Calculated properties

Task: estimate the r²SCAN result for FeRh4Ir4 [I4/mmm].
Answer: n(Fe 3d) per atom summed over filled states 6.5, E_F-referenced center of mass of the occupied Fe 3d partial DOS -3.56 eV, n(Rh 4d) per atom summed over filled states 8.2, E_F-referenced center of mass of the occupied Rh 4d partial DOS -3.16 eV, n(Ir 5d) per atom summed over filled states 7.8 and E_F-referenced center of mass of the occupied Ir 5d partial DOS -3.80 eV

Task: estimate the r²SCAN result for Bi2(SO4)3 [C2/c].
Answer: n(Bi 6s) per atom summed over filled states 1.9, centre of gravity of the occupied Bi 6s states with respect to the top of the valence band -7.86 eV, n(Bi 6p) per atom summed over filled states 1.1, centre of gravity of the occupied Bi 6p states with respect to the top of the valence band -5.06 eV, n(S 3p) per atom summed over filled states 1.2 and centre of gravity of the occupied S 3p states with respect to the top of the valence band -6.05 eV

Task: estimate the r²SCAN result for Sc3Ru2RhAl3 [P-62m].
Answer: n(Sc 3d) per atom summed over filled states 1.7, E_F-referenced center of mass of the occupied Sc 3d partial DOS -2.30 eV, n(Ru 4d) per atom summed over filled states 7.7, E_F-referenced center of mass of the occupied Ru 4d partial DOS -2.20 eV, n(Rh 4d) per atom summed over filled states 8.6 and E_F-referenced center of mass of the occupied Rh 4d partial DOS -3.02 eV

Q: What does r²SCAN give for Mg8RuPd2 [Immm]?
A: The n(Ru 4d) per atom summed over filled states is 8.2, the E_F-referenced center of mass of the occupied Ru 4d partial DOS is -1.48 eV, the n(Pd 4d) per atom summed over filled states is 9.7 and the E_F-referenced center of mass of the occupied Pd 4d partial DOS is -3.29 eV.